First-principles data

Compound & Case & Functional & Local spin population from Voronoi analysis [electrons] \\
\hline
diamond cubic Si & In–In complex ($\mathrm{In_{Si}}$–$\mathrm{In_{Si}}$), charge -1, spin 1/2, about D3d symmetry, nucleus: Si with 4 Si at 2.34 to 2.37 Å, 3.71 Å from the atom with the most spin, mean of 6 alike & PBEsol on HSE06 geometries & 0.025 \\